Computed values

an M-phase (P21/c) ZrO2 (100) film with 6 layers of metal ions and vacuum on both sides (uncapped, biaxial strain: -3%) was studied in r2SCAN+rVV10 (remark: not checked against measurements), where its normal stress along the film's 5.08 Å in-plane cell edge for bulk material under identical strain (compression negative) equals -13.67 GPa, its bulk in-plane stress normal to the 5.08 Å cell axis at the film's strain (negative if compressive) equals -7.59 GPa, its magnitude of σxy in the identically strained bulk (x along the 5.08 Å cell edge, y in-plane) equals 0.01 GPa, its surface stress component parallel to the 5.08 Å lattice vector (positive = tensile) equals 2.05 N/m, its surface stress σs perpendicular to the 5.08 Å cell vector (negative if compressive) equals -1.31 N/m and its absolute off-diagonal component of the surface stress tensor, with one axis along the 5.08 Å cell edge equals 0.01 N/m.